{"compound": "antiperovskite CoNi3N", "method": "r2SCAN", "volume [Å³/atom]": 10.2}
{"compound": "NaZn3GaO5", "space_group": "P1", "method": "an optimally tuned hybrid with spin-orbit coupling", "calculated band gap [eV]": 4.06}
{"compound": "rhombohedral germanium telluride", "experiment": "density 6.2 g/cm³ (rhombohedral, low-temperature, experimental density)", "method": "r2SCAN+rVV10", "density [g/cm³]": 6.10}
{"compound": "ScRh3C", "space_group": "Pm-3m", "method": "r2SCAN", "plasmonic quality −ε1/ε2 at 450 nm": 0.00, "reflectance at 450 nm [%]": 51, "contrast of the reflectance between polarisations at 450 nm [points]": 0}